DFT (PBEsol) run on Σ13 (111) twist grain boundary in fcc Ir (remark: not checked against measurements) finished: work of separation = 4.44 J/m²